compound; symmetry; case; method; remark; result
TiRhCuSn; No. 216; -; PET-OMat-S (machine-learned potential); doubtful: the cell is unstable against strain in DFT; K0 150 GPa
CaZn₂TeO₆; No. 146; F_O center (site 1 of 2), 1/24 substitution; HISS; -; "theoretical E_gap (HOMO-LUMO) 1.968 eV; total spin moment per cell 1 μB; maximum local spin moment 0.192 μB"
SnTe₂(0001) surface; No. 164; 11.4-Å-thick slab; HSE; -; density of states within about 0.2 eV of the Fermi energy 0.207 states/eV per atom
SrCaAg2As2; P-3m1; neutral Ag-on-As antisite, 24-atom cell; r²SCAN; -; "average outward displacement of the defect's nearest neighbors 0.058 Å; maximum atomic displacement in the host lattice 0.128 Å"
LiTaO₃; No. 2; S_O center (site 2 of 3), 1/18 substitution; HSE; -; "lattice constant a 5.092 Å; lattice parameter b 5.194 Å; lattice parameter c 5.443 Å; ⟨d⟩ from the doped site to its 3 NNs 2.408 Å; change in average atomic volume 3.284 %"
Cs₃Li₃As₂; No. 166; S_As center, 1/8 substitution; SevenNet-l3i5 (machine-learned potential); -; ΔE_sub -1.8 eV
Cd₅STe₄(100) surface; No. 119; 9.0-Å-thick slab; r²SCAN; -; theoretical minimum direct energy gap 1.651 eV
double perovskite MgNd₂TiO₆; -; -; SevenNet-0+D3(BJ) (machine-learned potential); -; "Voigt–Reuss–Hill shear modulus 77.62 GPa; Young's modulus E in the Hill approximation 199.8 GPa; polycrystalline Poisson's ratio ν (Hill average) 0.287; polycrystalline longitudinal sound velocity 6.396 km/s; S-wave velocity of the polycrystalline material 3.497 km/s; θD^el 507.9 K"
Zr2Co2Al; Immm; (100) surface, 4.0 Å film; GGA-PBEsol; -; theoretical band-gap energy 0.0 eV
LaPt4Zn2Al; R-3m; neutral Pt vacancy (4-fold site), 32-atom cell, from the pure elements; r²SCAN; -; defect formation energy 1.2 eV
MgLaPt; No. 157; neutral V_Mg center, calculated in a cell of 27 atoms; r²SCAN+SOC; -; density of states within about 0.4 eV of the Fermi energy 0.687 states/eV per atom
YCuF₆; No. 148; Zn_Cu center, 1/4 substitution; r²SCAN; -; "total spin moment per cell 7 μB; maximum local spin moment 1.267 μB"
Cd₂HgS₃; No. 8; P_S center (site 2 of 6), 1/18 substitution; r²SCAN; -; "theoretical largest energy gap near the Fermi level 0.857 eV; theoretical E_gap (HOMO-LUMO) 0.000 eV"
SrCuO₂; -; (100)-oriented film, roughly 9 angstroms thick; HSE; -; theoretical band-gap energy 0.0 eV
PbSnSe₂; No. 10; S_Se center (site 4 of 4), 1/16 substitution; HSE; -; theoretical E_gap (HOMO-LUMO) 0.041 eV
La₂AsBi; No. 166; -; HSE; doubtful: the average over energy may be far from the value at the Fermi level itself, and can even change the other way; density of states within about 0.4 eV of the Fermi energy 0.110 states/eV per atom